DFT results

Formula & Symmetry & Case & Theory & Remark & Result \\
\hline
Li2O (lithia) & No. 225 & hafnium incorporated on the lithium sublattice, on 1 of 32 sublattice sites & MACE-MPA-0+D3(BJ) (machine-learned potential) & doubtful & substitution energy 1.96 eV \\
Ba2InO3Cl(100) slab & No. 129 & film thickness 8.4 Å & HISS & - & calculated direct band gap 3.848 eV \\
K2Y4Cu4Se9 & No. 12 & neutral vacant selenium site (site 2 of 5), simulation box of 38 atoms & SCAN0 & - & calculated max. energy gap near E_F 2.508 eV; calculated HOMO-LUMO gap 2.508 eV \\
ZnGaBi & No. 216 & neutral zinc on the bismuth site, relative to the pure elements, supercell of 24 atoms & DFT-HSE06 & doubtful: it includes the strain energy of another functional's geometry & formation energy E_f 0.90 eV \\
Ba2SnTe3(11-20) slab & No. 164 & film thickness 9.5 Å & DFT-PBEsol & - & electron affinity (EA) 2.59 eV \\
Co2NiB & No. 82 & - & DFT-HSE06 & doubtful: it includes the strain energy of another functional's geometry & heat of formation -0.13 eV/atom \\
MnAgAl2 & No. 123 & rhenium incorporated on the manganese sublattice, on 1 of 8 sublattice sites & optB88-vdW & - & mean density of states in a window of roughly ±0.4 eV centred on E_F 0.480 states/eV per atom; spin polarization near the Fermi level -17.67 %; net magnetic moment of the simulation cell (spin only) 16.76 μ_B; maximum spin magnetic moment on a single atom 2.361 μ_B \\
Li4La3SbO8 & No. 107 & - & DFT-PBEsol & - & m_e* 0.65 mₑ \\